- AgAl3S5 in P1, triclinic: G0W0@r2SCAN, before the exciton one-shot GW bandgap before subtracting the exciton binding energy 4.17 eV
- α-Eu2GeS4: r2SCAN+U, with Eu²⁺ and U = 5 eV lowest-lying empty 4f level position calculated with r2SCAN + Hubbard U 10.7 eV, position of the highest occupied 4f level (r2SCAN+U) 0.5 eV
- CoF6KPd in P2/m, monoclinic: r2SCAN+U formation energy from the elements -2.1 eV/atom
- LuCoO3 in P-3m1: r2SCAN+U (remark: the magnetic order is undecided) max. atomic moment 1.90 Bohr magnetons, magnetisation μ0M 0.00 T, abs(P(EF)) 0.0 %, energetic preference for ferromagnetism over the lowest-lying alternative ordering -1 meV per magnetic atom
- MnO2 in Pa-3, cubic: r2SCAN+U compression modulus 260 GPa; vs experimental value: MnO2 (pyrolusite, P42/mnm): bulk modulus 260 GPa (isothermal)
- Sc2Se4Zn in Fd-3m, cubic: r2SCAN with spin-orbit coupling r2SCAN valence-band split-off energy 0.422 eV, spin splitting at the top of the valence band with the r2SCAN meta-GGA 0.000 meV, r2SCAN Rashba coefficient αR at the valence band maximum 0.00 eV Å, CBM spin splitting (r2SCAN) 0.000 meV, αR (CBM, r2SCAN) 0.00 eV Å
- Ca2CuF2O2 in I4/mmm, tetragonal: r²SCAN mean atomic volume 12 Å³ per atom
- Ba2CeO6Pb in I4/m, tetragonal: r²SCAN crystal density 7.25 g/cm^3, ΔE vs. competing phases -24 meV atom⁻¹, cohesive energy 5.49 eV/atom
- CrLi2O4V in P2/m, monoclinic, start: r²SCAN: G0W0@r2SCAN QP gap Eg from r2SCAN-based G0W0 1.32 eV, smallest direct QP gap between same-spin bands from single-shot GW on r2SCAN 1.55 eV, energy separation between spin-up and spin-down conduction band edges from one-shot GW on r2SCAN 0.82 eV, energy separation between the spin-up and spin-down valence band maxima in single-shot GW starting from r2SCAN 0.98 eV
- CdI4Li2 in I-42m, tetragonal: HSEsol mean atomic volume 36 Å³ per atom
- double perovskite MnO6ReSr2: r²SCAN max. atomic moment 3.88 Bohr magnetons, magnetisation μ0M 0.34 T, abs(P(EF)) 7 %, energetic preference for ferromagnetism over the lowest-lying alternative ordering 21 meV per magnetic atom; vs experimental value: saturation moment per atom 0.28 μB (double perovskite, 4.2 K, at 5 T)
- YOs4B4 in P42/nmc: r²SCAN magnetization M 0.0 μB per atom
- AuLaO2 in R-3m, rhombohedral: r²SCAN mean atomic volume 19 Å³ per atom
- Au2Mn6Pt in I4/mmm, tetragonal: r²SCAN magnetization M 0.0 μB per atom
- AgPbSF in Cmme: r2SCAN+rVV10 magnetization M 0.0 μB per atom
- Cl2HoO2Sc in P21/c, monoclinic: r2SCAN+rVV10 crystal density 4.53 g/cm^3